- Mg$_2$TiVN$_4$ (I$\bar{4}$m2, tetragonal): PBEsol ρ 4.57 g/cc, formation energy with respect to competing phases 81 meV atom⁻¹, D(E$_F$) 0.41 per eV per atom
- Co2Al3Si (P4/nmm): r2SCAN ρ 4.43 g/cc, formation energy with respect to competing phases 205 meV atom⁻¹, cohesive energy per atom 4.39 eV/atom, D(E$_F$) 0.64 per eV per atom
- Mg$_5$Se$_3$S$_2$ (C2, monoclinic): r2SCAN+rVV10 ρ 2.86 g/cc, formation energy with respect to competing phases 41 meV atom⁻¹, cohesive energy per atom 3.86 eV/atom
- Ba$_2$CaMnSe$_4$ (P2$_1$/m, monoclinic): r2SCAN ρ 4.76 g/cc, formation energy with respect to competing phases 31 meV atom⁻¹, cohesive energy per atom 4.44 eV/atom
- BaBiSnF7 (P-1): r2SCAN+rVV10 ρ 6.38 g/cc, formation energy with respect to competing phases 3 meV atom⁻¹, cohesive energy per atom 4.54 eV/atom
- Fe4CoPd6Pt7 (Amm2): r2SCAN ρ 14.66 g/cc, formation energy with respect to competing phases 1 meV atom⁻¹, cohesive energy per atom 5.11 eV/atom, D(E$_F$) 0.57 per eV per atom
- TiWO$_5$ (P2$_1$/c, monoclinic), without spin polarization: r2SCAN+rVV10 ρ 6.67 g/cc, cohesive energy per atom 6.70 eV/atom
- Y$_2$Ni$_2$O$_5$ (Cmcm, orthorhombic): r2SCAN+U ρ 5.93 g/cc, formation energy with respect to competing phases 147 meV atom⁻¹
- Ti$_2$VMn (Fm$\bar{3}$m, cubic): revTPSS ρ 5.98 g/cc, D(E$_F$) 0.87 per eV per atom
- CuSiO (P-1): r2SCAN ρ 4.38 g/cc, formation energy with respect to competing phases 92 meV atom⁻¹, cohesive energy per atom 5.25 eV/atom, D(E$_F$) 0.09 per eV per atom
- CuNiCoFeO4 (P21/m): r2SCAN+U ρ 5.99 g/cc, formation energy with respect to competing phases 32 meV atom⁻¹
- ScHf$_3$N$_5$ (Cmcm, orthorhombic): r2SCAN ρ 10.17 g/cc, formation energy with respect to competing phases 23 meV atom⁻¹, cohesive energy per atom 7.15 eV/atom